Simulation summary

| Compound | Case | Method | Nearest-neighbour Mn–Si distance, charge state +1 [Å] | Nearest-neighbour Mn–Si distance, charge state -1 [Å] |
|---|---|---|---|---|
| β-molybdenum disilicide | manganese interstitial | DD-RSH-CAM | 2.13 | 2.08 |